- (101) face of α-cristobalite (SiO2) bearing 4.9 OCH3 groups per square nanometer, reaction OMe* + MoOCl4 → Cl* + MoOCl3(OMe), 1.63 nm² supercell: r²SCAN+rVV10 net Bader charge of the reacting Si atom at the TS 3.30 e, net Bader charge of the reacting O atom at the TS -1.16 e, net Bader charge of the reacting Mo atom at the TS 2.47 e, net Bader charge of the reacting Cl atom at the TS -0.69 e
- bare Cu(111), reaction Ru(EtCp)(dmpd) → Ru(dmpd)* + EtCp* (Ru(EtCp)(dmpd) = (2,4-dimethylpentadienyl)(ethylcyclopentadienyl)ruthenium) at a full inhibitor layer of butanethiol (bound by BuSH → C4H9S* + ½ H2; 6.1 per nm²), less one molecule per cell,, 1.48 nm² cell, gas at 10 Pa: transition-state theory on rev-vdW-DF2//r²SCAN+rVV10 (remark: not checked against measurements; a surface atom is drawn up, over an unknown barrier; from a constrained structure, not a true saddle; its electronic state is in doubt; the final products' energy is unknown; with estimated vibrations) log10 of the site-normalised net rate (s⁻¹) at 150 °C, parallel reactions not considered -46.5, log10 of the site-normalised net rate (s⁻¹) at 250 °C, parallel reactions not considered -37.9, log10 of the site-normalised net rate (s⁻¹) at 350 °C, parallel reactions not considered -32.0
- clean (110) facet of Mo, reaction MoF6 → MoF5* + F* at a full inhibitor layer of acetic acid (bound by AcOH → C2H3O* + O* + ½ H2; 3.9 per nm²), at a gas pressure of 10 Pa, in a 1.54 nm² simulation cell: transition-state theory on rev-vdW-DF2//r²SCAN+rVV10 (remark: not checked against measurements; from a constrained structure, not a true saddle; the adsorbed precursor is ionized, so this holds only at about one per cell; with estimated vibrations) lg(k/s⁻¹) for the reaction starting from the adsorbed state, 400 °C 10.2
- bare TiN(100), reaction [CH3O3S]* + Mo(CO)6 → [CH3O3S]Mo(CO)5* + CO at a full inhibitor layer of methanesulfonic acid (bound by MeSO3H → CH3SO3* + ½ H2; 5.6 per nm²), 1.78 nm² cell: rev-vdW-DF2//r²SCAN+rVV10 (remark: not checked against measurements) TS energy relative to separated reactants 1.24 eV, barrier height measured from the adsorbed state 1.53 eV, reaction energy with the products still adsorbed, referenced to the separated reactants 0.89 eV, reaction energy including product desorption, relative to the separated reactants 0.90 eV
- clean (110) facet of W, reaction [C6H5O]* + HfCl4 → Cl* + [C6H5O]HfCl3* at a full inhibitor layer of phenol (bound by phenol → C6H5O* + ½ H2; 2.7 per nm²), 1.48 nm² supercell: optB88-vdW//r²SCAN+rVV10 (remark: not checked against measurements) reaction energy with the products still adsorbed, referenced to the separated reactants -1.43 eV
- clean (0001) facet of Ru, reaction [C4H9S]* + Ru(acac)2(CO)2 → [C4H9S]Ru(acac)2(CO)* + CO (Ru(acac)2(CO)2 = bis(acetylacetonato)dicarbonylruthenium) at a full inhibitor layer of butanethiol (bound by BuSH → C4H9S* + ½ H2; 5.7 per nm²), at a gas pressure of 10 Pa, in a 1.57 nm² simulation cell: transition-state theory on optB88-vdW//r²SCAN+rVV10 (remark: not checked against measurements; from a constrained structure, not a true saddle; the final products' energy is unknown; with estimated vibrations) log10 of the site-normalised net rate (s⁻¹) at 150 °C, parallel reactions not considered -88.1, log10 of the site-normalised net rate (s⁻¹) at 250 °C, parallel reactions not considered -72.0, log10 of the site-normalised net rate (s⁻¹) at 350 °C, parallel reactions not considered -61.0
- bare cubic TaN(100), distorted, dichlorobis(cyclopentadienyl)hafnium adsorbed, 1.54 nm² cell: r²SCAN+rVV10 (remark: a structure isn't fully relaxed; its electronic state is in doubt; the ideal slab's distortion is peculiar to this cell) shortest distance from the molecule's Hf to the surface's N 2.15 Å, shortest distance from the molecule's Cl to the surface's Ta 2.54 Å, maximum Hf-Cl bond elongation upon adsorption 11 %, q_Bader of the adsorbed molecule -0.14 e
- CoSi2(111) terminating in a Si-Co-Si sandwich layer, without adsorbates, MoCl5 adsorbed on a full inhibitor layer of (dimethylamino)trimethylsilane (bound by SiMe3(NMe2) → SiC5H14N* + H*; 2.7 per nm²), less one molecule per cell,, 1.10 nm² supercell: transition-state theory on rev-vdW-DF2//r²SCAN+rVV10 (remark: not checked against measurements; the adsorbed precursor is ionized, so this holds only at about one per cell; with estimated vibrations) Arrhenius activation energy Ea,des for desorption of the intact molecule, T = 400 °C 1.11 eV, log10 of the molecular desorption rate constant in s⁻¹ at 250 °C 6.1, log10 of the molecular desorption rate constant in s⁻¹ at 400 °C 8.5, log10 of the molecular desorption rate constant in s⁻¹ at 550 °C 10.0
- hydroxylated w-ZnO(0001) with 5.6 bridging OH nm⁻², reaction O-H* + Ru(EtCp)2 → O-Ru(EtCp)* + EtCpH (Ru(EtCp)2 = bis(ethylcyclopentadienyl)ruthenium), 1.08 nm² supercell: optB88-vdW//r²SCAN+rVV10 (remark: not checked against measurements; the polar slab has an unscreened field) reaction energy with the products still adsorbed, referenced to the separated reactants 0.01 eV, reaction energy including product desorption, relative to the separated reactants 1.14 eV, energy required to desorb the gaseous product 1.13 eV
- amorphous InGaZnO4 with 6.9 OH per nm², reaction O-H* + MoF6 → O-MoF5* + HF (with that O pulled off the surface in the product's settled form), 1.16 nm² cell: HSE06-D3(BJ)//r²SCAN+rVV10 (remark: not checked against measurements; one patch of a glass that a learned potential made; other bonds change too; the slab has a lower form) reaction energy with the products still adsorbed, referenced to the separated reactants -1.79 eV, reaction energy including product desorption, relative to the separated reactants -0.87 eV, energy required to desorb the gaseous product 0.92 eV
- non-crystalline HfO2 with 6.7 surface OH groups per square nanometer, reaction [C3H7O]* + Hf(NMe2)4 → NMe2* + [C3H7O]Hf(NMe2)3 (Hf(NMe2)4 = tetrakis(dimethylamido)hafnium) at a full inhibitor layer of isopropanol (bound by iPrOH + OH* → C3H7O* + H2O; 5.0 per nm²), less one molecule per cell,, 1.19 nm² supercell: HSE06-D3(BJ)//r²SCAN+rVV10 (remark: not checked against measurements; one patch of a glass that a learned potential made) reaction energy with the products still adsorbed, referenced to the separated reactants -0.20 eV, reaction energy including product desorption, relative to the separated reactants 0.53 eV
- clean (0001) facet of Co, reaction [C4H9O3P]H* + MoO2Cl2 → [C4H9O3P]MoOCl2(OH)* at a full inhibitor layer of butylphosphonic acid (bound by BuPO3H2 → PC4H10O3* + ½ H2; 5.4 per nm²), at a gas pressure of 10 Pa, in a 1.47 nm² simulation cell: transition-state theory on rev-vdW-DF2//r²SCAN+rVV10 (remark: not checked against measurements; a higher saddle may lie on the way; an unconfirmed saddle; the product can fall back, so it assumes a further step that takes 1 s; with estimated vibrations) log10 of the site-normalised net rate (s⁻¹) at 250 °C, parallel reactions not considered -37.3, log10 of the site-normalised net rate (s⁻¹) at 400 °C, parallel reactions not considered -32.0, log10 of the site-normalised net rate (s⁻¹) at 550 °C, parallel reactions not considered -28.5
- clean (111) facet of Pt, reaction C4H9S* → C4H9* + S* at a full inhibitor layer of butanethiol (bound by BuSH → C4H9S* + ½ H2; 5.4 per nm²), 1.67 nm² supercell: rev-vdW-DF2//r²SCAN+rVV10 (remark: r2SCAN+rVV10 missed its lab check on layers' densities and losses; the products may lie far above their lowest places; the reference surface relaxed to a lower form) reaction energy with products adsorbed 0.11 eV
- clean germanium (100) surface with p(2×2) ordering of buckled dimers, reaction Si3H8 → Si2H5* + SiH3*, at a gas pressure of 10 Pa, in a 1.28 nm² simulation cell: transition-state theory on HSE06-D3(BJ)//r²SCAN+rVV10 (remark: r2SCAN+rVV10 missed its lab check on sticking probabilities; a lower path may exist; with estimated vibrations) lg(k/s⁻¹) for the reaction starting from the adsorbed state, 250 °C 3.5
- dimerized Si(100)-(2×1) slab bearing one NH2 per dimer along one side of the row and one H per dimer along the other, reaction N-H* + MoO2Cl2 → N-MoO2Cl* + HCl, at a gas pressure of 10 Pa, in a 1.18 nm² simulation cell: transition-state theory on optB88-vdW//r²SCAN+rVV10 (remark: r2SCAN+rVV10 missed its lab check on sticking probabilities; the adsorbed by-product has given its proton to another atom) log10(k_−1/s⁻¹) for the reverse step at 250 °C 10.4
- amorphous Si3N4 with surface densities of 4.3 NH2 and 4.3 NH per nm², reaction N-H* + Hf(NMe2)4 → N-Hf(NMe2)3* + HNMe2 (Hf(NMe2)4 = tetrakis(dimethylamido)hafnium) at a full inhibitor layer of benzoic acid (bound by PhCOOH + NH2* → C7H5O2* + NH3; 4.3 per nm²), less one molecule per cell,, 1.16 nm² supercell: optB88-vdW//r²SCAN+rVV10 (remark: not checked against measurements; its edge-sharing tetrahedra may be unusually reactive; one patch of a glass that a learned potential made; the slab has a lower form) reaction energy with the products still adsorbed, referenced to the separated reactants 2.33 eV, reaction energy including product desorption, relative to the separated reactants 0.72 eV